DFT results

optB88-vdW//rev-vdW-DF2 run on CH2C(C)C(C)CH2O adsorbed on Ru(0001) (remark: the same calculation in rev-vdW-DF2 missed its lab check) finished: formation energy (against CH4(g), H2O(g) and H2(g)) = 6.01 eV
B3LYP-D4/C-PCM with no outer waters run on aqueous [Cu(C2HO4)(H2O)2], roughly seesaw, singlet, ligand bound by 2 carboxyl O, protonated at carboxyl O; ligand, in any protonation state: oxalate finished: O-H bond length of the most positive H = 0.971 Å, zero-point energy = 222.8 kJ/mol, coordination number of Cu = 4
r2SCAN+rVV10 run on lone Sn atom on a substrate-free pristine 1H-WSe2 single layer, at its adsorption site finished: Bader charge of Sn = 0.17 e, Hirshfeld moment of Sn = 1.46 μB, net spin moment = 2 μB, shortest Sn-Se distance = 2.70 Å
PBE0-D3(BJ) run on gas-phase reaction Ti(NEt2)4 + H2 → TiH(NEt2)3 + HNEt2 finished: magnitude of the transition state's imaginary frequency = 1144 cm-1, H-H distance in the transition state (breaking bond) = 1.024 Å, Ti-N distance in the transition state (breaking bond) = 2.135 Å, N-H distance in the transition state (forming bond) = 1.312 Å, Ti-H distance in the transition state (forming bond) = 2.071 Å
transition-state theory on rev-vdW-DF2//r2SCAN+rVV10 run on amorphous SiO2 film surface with an areal OH density of 4.1/nm², tricarbonyl(trimethylenemethane)ruthenium adsorbed on a full inhibitor layer of tris(dimethylamino)(methyl)silane (bound by SiMe(NMe2)3 + H* → SiC5H15N2* + C2H7N; 1.4 per nm²), less one molecule per cell,, supercell area 1.45 nm², p_gas = 10 Pa (remark: not checked against measurements; one patch of a glass that a learned potential made; the slab has a lower form; with estimated vibrations) finished: log10 of the equilibrium fractional coverage by the intact molecule, ignoring reactions (250 °C) = -7.8
r2SCAN+rVV10 run on Al_5 adsorbed on a 2D h-BN monolayer, minimum-energy surface-parallel geometry finished: shortest Al-Al distance within the cluster = 2.48 Å, shortest distance to a surface N atom = 3.38 Å, net Hirshfeld spin moment on the cluster = 0.8 μB, adhesion energy against the free cluster frozen in this shape (positive if bound) = 0.65 eV
transition-state theory on rev-vdW-DF2//r2SCAN+rVV10 run on clean Mo(110) surface, reaction Mo(PhEt)2 → C16H19Mo* + H* (by C-H scission; Mo(PhEt)2 = bis(ethylbenzene)molybdenum) at a full inhibitor layer of (dimethylamino)trimethylsilane (bound by SiMe3(NMe2) → SiC5H14N* + ½ H2; 2.0 per nm²), supercell area 1.54 nm², p_gas = 10 Pa (remark: not checked against measurements; a structure isn't fully relaxed; an unconfirmed saddle; assumes that the H is carried off; with estimated vibrations) finished: log10 of the net rate per site in s⁻¹, ignoring competing reactions (150 °C) = -7.5, log10 of the net rate per site in s⁻¹, ignoring competing reactions (250 °C) = -6.5, log10 of the net rate per site in s⁻¹, ignoring competing reactions (350 °C) = -5.7
RPBE//r2SCAN+rVV10 run on La2O3 (0001) facet (hexagonal phase, hydroxylated with OH, rearranged) with Br in place of OH at an areal density of 2.5 nm⁻², surface unit cell of 1.20 nm² (remark: a rebuilt layer, which a real surface needn't reach) finished: shift of the vacuum level from the unmodified surface (against the potential deep in the slab) = 1.41 eV
r2SCAN+rVV10 run on P21/c Hf0.5Zr0.5O2 with 12.5% of the cations replaced by Cr, charge-balanced by O vacancies at 3.12% site concentration, cell and ions relaxed to zero stress, single Hf14Zr14Cr4O62 SQS cell (remark: not checked against measurements) finished: Hill bulk modulus = 168 GPa, Hill shear modulus = 94 GPa
HSE06 run on anatase TiO2 (I41/amd, tetragonal), tantalum interstitial defect (Ta_i), each chemical potential set to the energy per atom of the pure element (remark: a lower state may be missing; an unsure finite-size correction; a hybrid suits this metal reservoir poorly; not checked against measurements) finished: formation energy with Fermi level in mid gap = -7.75 eV, most stable charge with Fermi level in mid gap = 5 e, formation energy with Fermi level at valence band top (charge +5) = -16.95 eV
B2GP-PLYP-D3(BJ)//ωB97X-D3(BJ) run on gas-phase ion-pair formation e⁻ + MoCl4(NMe2) → MoCl3(NMe2)⁺ + Cl⁻ + e⁻ (remark: not checked against measurements; spin-contaminated) finished: thermochemical threshold energy at 0 K = 6.26 eV
r2SCAN run on amorphous InGaZnO4, In atom (bonded to 5 O; 3.28 Å from the defect) at interstitial H (charge -1; as a hydroxyl; nearest metals Zn at 2.4 Å, In at 2.6 Å, In at 2.6 Å, Zn at 2.8 Å and In at 3.2 Å) (remark: not checked against measurements; a learned potential made the glass; it may ionize in a larger cell; metals trap two of the electrons, and in HSE06 such forms are almost never as stable as charge +1; includes a lasting rearrangement of the glass; without the cell's charged background, about 0.2 eV higher per unit of positive charge; with the core hole its sign may differ) finished: initial-state In 1s binding-energy shift (relative to its element's mean in the defect-free film) = 0.30 eV, initial-state In 1s binding-energy shift (relative to the same atom without the defect) = -0.21 eV
DD-r2SCAN run on α-GaN, molybdenum interstitial defect (Mo_i), ground-state configuration in each charge state (remark: not checked against measurements) finished: lowest principal value of the elastic dipole (positive if it expands the crystal) (charge +2, Fermi level at the valence band top) = 16.4 eV, middle principal value of the elastic dipole (positive if it expands the crystal) (charge +2, Fermi level at the valence band top) = 23.1 eV, highest principal value of the elastic dipole (positive if it expands the crystal) (charge +2, Fermi level at the valence band top) = 29.8 eV
r2SCAN+rVV10 run on Pca2_1 Hf0.5Zr0.5O2(001) ferroelectric capacitor with NbN(110) top and bottom electrodes in short circuit, tFE = 8 cation layers, ordered cations, B1-NbN strained to the FE lattice, abrupt monodomain model, P vs. cubic fluorite (remark: not checked against measurements) finished: out-of-plane electric field in the film (negative if it opposes the polarization) = -7.6 MV/cm
scalar-relativistic PBE0 run on an isolated pair of neutral Ar and Cd atoms, lowest electronic state found, head-on collision, by centre-of-mass energy (remark: not checked against measurements) finished: distance of closest approach (at 1000 eV) = 0.583 Å, distance of closest approach (at 3000 eV) = 0.3948 Å
PBE0-D3(BJ)//ωB97X-D3(BJ) (ωB97X-V for some structures) run on gas-phase reaction MoOF4 + HOSiH2OSiH2OH → Mo(OSiH2OSiH2OH)(OH)F4, second reactant: a molecular model of a pair of neighbouring silanols; surface modeled: silica (remark: not checked against measurements; a proton relay through the neighboring OH wasn't searched, and can be far lower) finished: activation enthalpy at 298 K (from separated reactants, singlet path) = 73.4 kJ/mol
r2SCAN + T-matrix and Boltzmann transport run on monoclinic ZrO2, zirconium-site magnesium (Mg_Zr), q = -2, without phonon-carrier scattering, orientational average (remark: this method missed its lab check on dopants that give free carriers; the defect's scattering is probably a little low; the host's anharmonic force constants fit less well than usual) finished: lattice thermal conductivity at 300 K (1e17 defects/cm³) = 10.8 W/(m K), lattice thermal conductivity at 300 K (1e18 defects/cm³) = 10.8 W/(m K), lattice thermal conductivity at 300 K (1e19 defects/cm³) = 10.6 W/(m K), lattice thermal conductivity at 300 K (1e20 defects/cm³) = 9.23 W/(m K), lattice thermal conductivity at 300 K (1e21 defects/cm³) = 5.33 W/(m K)
transition-state theory on rev-vdW-DF2//r2SCAN+rVV10 run on clean TiN(100), reaction [C6H6N]* + Mo(PhEt)2 → [C6H6N]Mo(PhEt)* + PhEt (Mo(PhEt)2 = bis(ethylbenzene)molybdenum) at a full inhibitor layer of aniline (bound by aniline → C6H6N* + ½ H2; 4.5 per nm²), supercell area 1.78 nm², p_gas = 10 Pa (remark: not checked against measurements; from a constrained structure, not a true saddle; with estimated vibrations) finished: log10 of the rate constant of the reaction from the adsorbed state in s⁻¹ (250 °C) = -47.8
HSE06 on r2SCAN geometries run on amorphous InGaZnO_x (In/Ga/Zn molar ratio 10/1/1), In atom (bonded to 6 O; 3.31 Å from the defect) at an O vacancy holding two H (charge 0; as two H on metals; the missing O was bonded to 4 In; nearest metals In at 2.1 Å, In at 2.2 Å, In at 2.3 Å, In at 2.3 Å and In at 3.4 Å) (remark: such values missed their lab check, which had only other elements; a learned potential made the glass; the sign means little, as η is near 1) finished: quadrupole coupling C_Q of ¹¹⁵In = 137 MHz
r2SCAN+rVV10//rev-vdW-DF2 run on CH4* → CH3* + H* over Ir(111) with a CH3 precoverage of 7.8 per nm², 1.03 nm² surface supercell (remark: not checked against measurements) finished: reaction energy (each species adsorbed separately) = 0.88 eV
r2SCAN-D4//ωB97X-D3(BJ) run on gas-phase dissociative electron attachment e⁻ + Ir(hfac)(C2H4)2 → Ir(C2H4)2⁻ + hfac, hfac: hexafluoroacetylacetonato (remark: not checked against measurements) finished: thermochemical threshold energy at 0 K = 3.32 eV
DLPNO-CCSD(T)/CBS//B3LYP-D4 plus ωB97M-V/SMD solvation run on cleavage of the Ge–H bond in Ge(OH)3-H by aqueous HF, associative attack at 1 molar etchant, with 3 more water molecules included explicitly (remark: this method missed its lab check; ωB97M-V's barriers for Ge and SiGe are far above those from measured etch rates) finished: Gibbs energy barrier at 25 °C (largest rise from the reactants or any minimum reached first) = 135.7 kJ/mol, log10 of the Eyring rate per bond in s⁻¹ (25 °C, 1 mol/L of etchant) = -11.0
rev-vdW-DF2//r2SCAN+rVV10 run on Mo native oxide, modeled as a-MoO3 with 4.1 OH/nm², reaction O-H* + MoCl5 → O-MoCl4* + HCl at a full inhibitor layer of 3-hexyne (bound by hexyne + H* → C6H11*; 2.7 per nm²), less one molecule per cell,, 1.46 nm² surface unit cell (remark: not checked against measurements; from a constrained structure, not a true saddle; one patch of a glass that a learned potential made; the constraint may raise the top; the products lie above the transition state) finished: transition-state energy (relative to the separated reactants) = -0.34 eV, shift of the transition-state energy by the inhibitor (inhibited less uninhibited surface, each at its best site) = -0.12 eV
PBE0-D3(BJ)//ωB97X-D3(BJ) run on gas-phase dissociation Ti(OMe) → Ti + OCH3 (remark: not checked against measurements; a ground state's spin is unsure) finished: bond dissociation energy at 0 K = 4.12 eV